First-principles data

Zr5Zn [P4/mmm] by LDA => density of states N(E) averaged over approximately E$_{F}$ ± 0.2 eV 1.332 states/eV per atom